When the (001) surface of SrPb2O2Cl2 [C2/m] is calculated with HSE06, with the vacuum from r²SCAN+rVV10, the ionisation energy by HSE06 is 6.40 eV and the electron affinity by HSE06 at the most stable face is 3.08 eV. When a neutral V_O center in BaAcGaO4 [I4mm] (μ_O at the O-rich limit) is calculated with DFT-r2SCAN, the formation energy is 5.50 eV. We ran r²SCAN+rVV10 on Cd2OBr2 [P-3m1] and found that its formation energy is -1.02 eV/atom. When Al2V2Re2O15 [R-3m] is calculated with DFT (LDA), the volume is 15.5 Å³/atom. When GaSb with Be impurities at 10^18.85 cm⁻³, grown at 700 °C under conditions corresponding to 0.54 on a scale from anion-poor (0) to anion-rich (1) is calculated with VASP (PBEsol), the log10 of the holes per cm³ is 19.55, the acceptor level is 0.0100 eV and the supersaturation is -0.554 eV. When ScHfF7 [Cmmm] is calculated with DFT-r2SCAN, the formation energy is -4.12 eV/atom. We ran our DFT code (PBE) on the Ti/GaP(110) interface with an interlayer of 3 atomic layers of AlP and found that its electron barrier is 1.74 eV, its log10 of the density of mid-gap states is 13.04 per eV and cm² and its work of separation is 2.14 J/m². We ran r²SCAN+rVV10 on CdGaI3 [P-31m] and found that its magnetic moment is 0.00 μB/atom.